- GeSiC2 [#156]: PET-OMat-S (machine-learned potential) cell volume per atom 11.3 Å3/atom